First-principles data

orthorhombic CdCu4O6Sr [#25], biaxial ε∥ = +2.4%, (001) plane; MACE-MPA-0 (machine-learned potential) (remark: without LO-TO splitting); highest zone-center phonon 536 cm-1